When As4HfY3 (Cmmm) is calculated with r²SCAN, the EFG V_zz (Hf) is -2.77 ×10²¹ V/m², the asymmetry parameter of the electric field gradient at Hf is 0.94, the Hf quadrupolar coupling constant C_Q (absolute value) is 226 MHz and the highest Hf NQR frequency is 43.9 MHz.
When Ti5Rh6Au (Immm) is calculated with r²SCAN, the Im ε_inter at ħω = 0.5 eV is 51, the Im ε_inter at ħω = 0.75 eV is 39, the Im ε_inter at ħω = 1 eV is 35, the Im ε_inter at ħω = 1.25 eV is 32, the Im ε_inter at ħω = 1.5 eV is 28 and the Im ε_inter at ħω = 2 eV is 23.